Computed values

We ran harmonic transition-state theory on optB88-vdW//rev-vdW-DF2 on NH₃* + F* → NH₂* + HF* on Ir(211) (12.8 F/nm² precoverage) (lateral cell area: 1.09 nm²) (remark: the same calculation in rev-vdW-DF2 missed its lab check on clean surfaces' barriers; the layer rearranges into a higher form than its reference, and a lower one may exist) and found that its log10 of the forward rate constant in s⁻¹ at 200 °C, per site at unit coverages is 1.1, its log10 of the forward rate constant in s⁻¹ at 300 °C, per site at unit coverages is 3.3 and its log10 of the forward rate constant in s⁻¹ at 400 °C, per site at unit coverages is 4.9.